{"formula": "OsNaCs2O6", "sg": "Fmm2", "xc": "r2SCAN meta-GGA", "remark": "the magnetic order is undecided", "net magnetization [μ_B/atom]": 0.00}
{"formula": "PbK4O4", "sg": "P-42_1c", "xc": "r2SCAN meta-GGA", "net magnetization [μ_B/atom]": 0.00}
{"formula": "ZrSiBr", "sg": "P4/nmm", "xc": "optB86b-vdW", "mass density [g cm⁻³]": 5.30, "total density of states (TDOS) at E_F [per eV per atom]": 0.402}
{"formula": "Be2Fe3Nb3B", "sg": "P-62m", "xc": "r2SCAN meta-GGA", "mass density [g cm⁻³]": 7.45, "energy above the convex hull of competing phases [meV atom⁻¹]": 72, "cohesive energy E_c [eV atom⁻¹]": 5.47, "total density of states (TDOS) at E_F [per eV per atom]": 0.44}
{"formula": "V2ThO6", "sg": "Cmmm", "xc": "r2SCAN meta-GGA", "formation energy per atom [eV atom⁻¹]": -3.11}
{"formula": "MnSb4", "sg": "P2_1/c", "xc": "r2SCAN+rVV10", "mass density [g cm⁻³]": 6.33, "energy above the convex hull of competing phases [meV atom⁻¹]": 90, "cohesive energy E_c [eV atom⁻¹]": 2.93, "total density of states (TDOS) at E_F [per eV per atom]": 0.32}
{"formula": "Sr2HfZrO6", "sg": "P21/c", "case": "no spin", "xc": "r2SCAN meta-GGA", "formation energy per atom [eV atom⁻¹]": -3.62}
{"formula": "Pd2USi2", "sg": "I4/mmm", "xc": "r2SCAN meta-GGA", "formation energy per atom [eV atom⁻¹]": -0.74}
{"formula": "Pd2RhH5", "sg": "I-4m2", "xc": "r2SCAN meta-GGA", "V/N [Å³/atom]": 7.6}
{"formula": "Ta3WSiTe4", "sg": "C2/m", "xc": "r2SCAN+rVV10", "net magnetization [μ_B/atom]": 0.00}
{"formula": "IrNiNa2O4", "sg": "P2/m", "xc": "r2SCAN+U", "net magnetization [μ_B/atom]": 0.00}
{"formula": "Tc2FeO4", "sg": "Imm2", "xc": "r2SCAN meta-GGA", "mass density [g cm⁻³]": 6.72, "energy above the convex hull of competing phases [meV atom⁻¹]": 233, "cohesive energy E_c [eV atom⁻¹]": 5.35}